First-principles data

MACE-MPA-0 (machine-learned potential) run on Sn3Ge4C3 [Cm] finished: formation energy = 0.5 eV/atom
GGA-PBEsol run on CeScSi [I4/mmm], biaxially strained by -3% in the (001) plane, cell otherwise fixed (remark: without LO-TO splitting) finished: ω_max(Γ) = 300 1/cm
r2SCAN meta-GGA run on CdHg2ZnS4 [R3m] finished: unit-cell edge length a = 4.074 angstrom, lattice parameter c = 40.35 angstrom, density ρ = 6.075 g cm⁻³, mean nearest-neighbour (NN) spacing = 2.467 angstrom
GGA-PBEsol run on WGa2 [Cmcm], using the WAl2 cell parameters finished: minimum optical phonon frequency ω_min at the Γ point (imaginary modes negative) = 100.1 1/cm
PBEsol+D3(BJ) run on BaMgTe2 [R3m] finished: average electron effective mass = 0.65 m_e
mBJ run on CaTiN2 [P4/nmm] finished: theoretical minimum vertical band gap = 1.621 eV
PET-OMAD-S+D3(BJ) (machine-learned potential) run on HgAl4As4Se [R3m] finished: Hill shear modulus = 31.19 GPa, aggregate Young's modulus Y (VRH) = 81.34 GPa, elastic stiffness constant C11 = 115.2 GPa, elastic stiffness constant C12 = 47.00 GPa, elastic stiffness constant C13 = 41.11 GPa, elastic stiffness constant C33 = 133.8 GPa
HSE06 hybrid DFT run on Hg3Cd5S8 [R3m] finished: theoretical minimum vertical band gap = 1.268 eV
vdW-DF-cx run on W2IrPt [P4/mmm] finished: density of states within about 0.2 eV of the Fermi energy = 0.578 states/eV per atom, Fermi velocity averaged over the Fermi surface = 4.796 10⁵ m/s, ΔE relative to Pmm2 = 46.61 meV/atom
optB86b-vdW run on zinc-blende GeC [F-43m] finished: volume per atom = 12 Å^3/atom
GGA-PBEsol run on YRuGe3 [I4mm] finished: bulk modulus B0 = 113 GPa
OFR2 run on ScMo5 [C2/m] finished: density of states within about 0.2 eV of the Fermi energy = 0.682 states/eV per atom
DFT-LDA run on TlGaSSe [C2/m] (remark: doubtful: it relaxed to a cell whose proportions differ from the given one's by over 8%) finished: volume per atom = 23 Å^3/atom
LDA+U run on Ni4SnSiO8 [F-43m], at a pressure of 4 GPa finished: theoretical band gap Eg = 2.2 eV
HSE06 hybrid DFT run on Al3InN2PAs [P1] finished: formation energy referenced to the I-4 phases of In4N2PAs and Al4N2PAs = -1.807 meV/atom
optB88-vdW run on HfTi2CuAu2Al3 [Amm2] finished: density of states within about 0.2 eV of the Fermi energy = 0.710 states/eV per atom